When ZnIn2Ga3 (Cm) is calculated with r2SCAN, the bulk elastic modulus is 53 GPa.

We ran r2SCAN on Ti2Pt3Cu3 (R32) and found that its bulk elastic modulus is 181 GPa.

When Ti4InC2As (P-6m2) is calculated with r2SCAN, the bulk elastic modulus is 151 GPa.

When cadmium metaarsenate (CdAs2O6) (P-31m) is calculated with r2SCAN, the bulk elastic modulus is 152 GPa.

When CuAgZn4 (P4/mmm) is calculated with r2SCAN, the bulk elastic modulus is 111 GPa.

When HfTaMo4 (Cmmm) is calculated with r2SCAN, the bulk elastic modulus is 223 GPa.

When CdAl4As4S (R3m) is calculated with r2SCAN, the bulk elastic modulus is 73 GPa.

We ran r2SCAN on L10 MnIr (P4/mmm) and found that its bulk elastic modulus is 225 GPa.

When ZnMn3O7·3H2O (R-3) is calculated with r²SCAN+U+rVV10, the bulk elastic modulus is 93 GPa.

When VPd6Au2 (P-62m) is calculated with r2SCAN, the bulk elastic modulus is 167 GPa.

When W2O2Te3Se4Cl8 (Cc) is calculated with r²SCAN+U+rVV10, the bulk elastic modulus is 21 GPa.

When BiAl2Se4 (P4/nnc) is calculated with r²SCAN+rVV10, the bulk elastic modulus is 26 GPa.

When PrRu2Al10 (Cmcm) is calculated with r2SCAN, the bulk elastic modulus is 121 GPa.

We ran r²SCAN+rVV10 on C8H20Cu4N2O18P4 (P-1) and found that its bulk elastic modulus is 38 GPa.

We ran r2SCAN on CaNi2RhB (P4/mmm) and found that its bulk elastic modulus is 151 GPa.

When NiPdPt4 (P4/mmm) is calculated with r2SCAN, the bulk elastic modulus is 242 GPa.

When SrSn3Te4 (P4/mmm) is calculated with r²SCAN+rVV10, the bulk elastic modulus is 41 GPa.

When Ba2GeSe2S2 (P2_1/m) is calculated with r²SCAN+rVV10, the bulk elastic modulus is 34 GPa.

We ran r2SCAN on PdSe2S2 (P-1) and found that its bulk elastic modulus is 41 GPa.

We ran r²SCAN+U on Mn4OF8 (Cc) and found that its bulk elastic modulus is 33 GPa.

We ran r2SCAN on Ru5PtGa6 (Immm) and found that its bulk elastic modulus is 223 GPa.

When ZrOs (Pm-3m) is calculated with r2SCAN, the bulk elastic modulus is 220 GPa.

When La3Si3Cl2 (C2/m) is calculated with r²SCAN+rVV10, the bulk elastic modulus is 66 GPa.

We ran r²SCAN+rVV10 on K2Sb4S7 (C2/c) and found that its bulk elastic modulus is 23 GPa.